tetragonal Li2(BH4)Cl [I4_1/a] | HSE06 | calculated energy band gap 7.50 eV
monoclinic NaAlSi3O8 [Pc] | HSE06 | calculated energy band gap 6.94 eV
rhombohedral LuYBi2O6 [R3] | HSE06 | calculated energy band gap 4.22 eV
monoclinic SrPb(CO3)2 [Pm] | DD-r2SCANH with spin-orbit coupling | calculated energy band gap 6.63 eV
trigonal ZnTi2SnO6 [P-3] | r²SCAN | calculated energy band gap 2.10 eV
monoclinic Tl2PbSiS4 [Cm] | HSE06 | calculated energy band gap 1.79 eV
tetragonal AlGeI4Br2 [I-42m] | r2SCAN+rVV10 | calculated energy band gap 1.91 eV
trigonal SrAg2Se2 [P-3m1] | HSE06 | calculated energy band gap 1.50 eV
rhombohedral Ta2V3Os [R-3m] | r²SCAN | calculated energy band gap 0.00 eV
hexagonal CdWN2 [P6_3/mmc] | HSE06 | calculated energy band gap 0.00 eV
NaLiBe2F6 [P43212] | HSE06 | calculated energy band gap 9.60 eV
perovskite AgMgF3 | HSE06 | calculated energy band gap 4.24 eV
CdHSBr [P63mc] | HSE06+D3 | calculated energy band gap 3.68 eV
trigonal Li2Tm3PS4 [P3m1] | HSE06 (remark: 4f levels left out) | calculated energy band gap 1.50 eV
tetragonal CaRuSn [P4/nmm] | r2SCAN+rVV10 | calculated energy band gap 0.00 eV
tetragonal Cu2CdTiTe4 [P-42m] | HSE06 | calculated energy band gap 1.96 eV